Simulation summary

Q: What does LC-ωPBE give for a Si dangling bond bonded to two O atoms and one Si atom near the interface between SiO₂ and Si(111) (1.4 Å into the amorphous SiO2 from interface 1, total charge 0, reaction: Si• + NH3 → Si-NH2 + H) (remark: one path at one site in one model; the released atom ends up bonded, not free; an end point may not be fully relaxed; more than one step, with one saddle converged; the path dips below its end; not checked against measurements)?
A: The back-reaction barrier, Eb,rev is 1.07 eV.